Calculated properties

triclinic Ni2Pd2Au3In2 (space group P1), P1 order / DFT-HSE06 (remark: doubtful: it includes the strain energy of another functional's geometry) / energy relative to the ordered Cm structure: -13.99 meV atom⁻¹
tetragonal LaV2Si2C (space group P4/mmm) / PET-MAD-S 1.6 (machine-learned potential) / enthalpy of formation: -0.68 eV atom⁻¹
monoclinic C4Te6 (space group P21/c) / HSE06+D3(BJ) / m_e*: 0.66 m_0
orthorhombic VFeCu4 (space group Cmmm) / DFT-r2SCAN (remark: doubtful) / calculated E_gap: 0.00 eV
C3H3P7S3 (space group P-1) / r2SCAN+rVV10 / cell volume per atom: 16.6 Å³ per atom
α-quartz SiO2 (space group P3221), +1.2% shear strain between [11-20] and [0001] / DFT-HSE06 / calculated E_gap: 7.68 eV [experimental value: unstrained SiO2 (quartz, P3121): band gap 9.0 eV (approximate)]
triclinic C8H8O2Te2 (space group P-1), at 1.5 GPa / HSE06+D3(BJ) (remark: doubtful) / calculated minimum vertical band gap: 0.565 eV
trigonal PbSiP2 (space group P3m1), -3% biaxial strain in the (0001) plane / rev-vdW-DF2 / DOS near E_F (about ±0.2 eV): 0.152 states/eV per atom / avg. Fermi velocity v_F: 2.985 10⁵ m/s / energy difference ΔE with respect to the unstrained lattice: 19.66 meV atom⁻¹ / average in-plane stress (σ_xx + σ_yy)/2 (tensile > 0): -4.073 GPa